We ran ωB97M-V//r2SCAN+rVV10 on AlMe3 adsorbed on GaAs(100)-(2×2), ending in As dimers with one H each (adsorbed without dissociation, 0.78/nm²) (remark: not checked against measurements) and found that its adsorption energy (against half a free Al2Me6 molecule) is -0.46 eV.

We ran ωB97M-V//r2SCAN+rVV10 on AlCl3 adsorbed on Si(100)-(2×1), with one OH and one H on each dimer, and every OH on the same side of the row (coverage 0.85 per nm², intact) (remark: not checked against measurements) and found that its adsorption energy (against half a free Al2Cl6 molecule) is -1.38 eV.